platinum (P6<sub>3</sub>/mmc) by r²SCAN -> density of states within about 0.2 eV of the Fermi level 1.646 states/eV per atom, mean Fermi velocity 3.592 10⁵ m/s